First-principles data

## 4H-carborundum, Ti at an interstitial site (Ti_i), 4H polytype, charge state +2, spin S = 2/2
DFT (PBEsol) results
remark: from a small supercell, whose images affect the defect strongly
Ti–C distance to the 3 nearest C neighbors: 2.08 Å
Ti–Si distance to the 3 nearest Si neighbors: 2.23 Å
interatomic distance r between Ti and its 4th–6th closest C atoms: 2.35 Å
interatomic distance r between Ti and its 4th–6th closest Si atoms: 2.50 Å